PBEsol run on orthorhombic MgAlNO (Pca21, no. 29) finished: Voigt–Reuss–Hill shear modulus = 75.25 GPa, VRH-averaged elastic modulus E = 194.0 GPa, VRH Poisson's ratio = 0.289
r2SCAN run on CdHg3S2Se2 (Amm2) finished: Voigt–Reuss–Hill shear modulus = 13.74 GPa, VRH-averaged elastic modulus E = 37.99 GPa, VRH Poisson's ratio = 0.382, polycrystalline longitudinal sound velocity = 3.205 km s⁻¹, transverse sound velocity v_t of the polycrystalline aggregate = 1.400 km s⁻¹, elastic Debye temperature θ_D = 155.5 K
PBEsol run on orthorhombic CuSn4 (Ccce, no. 68) (remark: doubtful) finished: Voigt–Reuss–Hill shear modulus = 17.63 GPa, VRH-averaged elastic modulus E = 48.27 GPa, VRH Poisson's ratio = 0.369, polycrystalline longitudinal sound velocity = 3.331 km s⁻¹, transverse sound velocity v_t of the polycrystalline aggregate = 1.517 km s⁻¹, elastic Debye temperature θ_D = 178.1 K
PET-MAD-S 1.6 (machine-learned potential) run on Ru8Si9Ge3 (C2) finished: Voigt–Reuss–Hill shear modulus = 91.77 GPa, VRH-averaged elastic modulus E = 230.8 GPa, maximum zone-centre vibrational frequency of the computational cell = 466.6 1/cm, VRH Poisson's ratio = 0.258, polycrystalline longitudinal sound velocity = 6.135 km s⁻¹, transverse sound velocity v_t of the polycrystalline aggregate = 3.505 km s⁻¹
PET-MAD-S 1.6 (machine-learned potential) run on monoclinic Cd2Ir2AlSn3 (Cm, no. 8) finished: Voigt–Reuss–Hill shear modulus = 43.04 GPa, VRH-averaged elastic modulus E = 113.1 GPa, maximum zone-centre vibrational frequency of the computational cell = 263.0 1/cm, CdIrSn2–CdIrAl2 mixing energy (Cmcm endmembers as reference) = -2.035 meV/atom, VRH Poisson's ratio = 0.313, polycrystalline longitudinal sound velocity = 3.898 km s⁻¹
PET-OMat-S (machine-learned potential) run on Cs6GaBAs4 (C2) (remark: doubtful: it relaxed to a cell whose proportions differ from the given one's by over 8%) finished: Voigt–Reuss–Hill shear modulus = 4.26 GPa, VRH-averaged elastic modulus E = 11.21 GPa, maximum zone-centre vibrational frequency of the computational cell = 930.0 1/cm, Cs3BAs2–Cs3GaAs2 mixing energy (C2/c endmembers as reference) = 8.332 meV/atom, VRH Poisson's ratio = 0.317, polycrystalline longitudinal sound velocity = 2.079 km s⁻¹
MACE-MPA-0 (machine-learned potential) run on cubic PdNi5Se8 (F-43m, no. 216) finished: Voigt–Reuss–Hill shear modulus = 27.03 GPa, VRH-averaged elastic modulus E = 73.80 GPa, C11 = 121.0 GPa, C12 = 76.40 GPa, C44 = 30.75 GPa, VRH Poisson's ratio = 0.365
PET-OMat-S (machine-learned potential) run on Hf2Ni2Zn3 (C2/m) finished: Voigt–Reuss–Hill shear modulus = 52.16 GPa, VRH-averaged elastic modulus E = 137.0 GPa, VRH Poisson's ratio = 0.314, polycrystalline longitudinal sound velocity = 4.296 km s⁻¹, transverse sound velocity v_t of the polycrystalline aggregate = 2.239 km s⁻¹, elastic Debye temperature θ_D = 300.5 K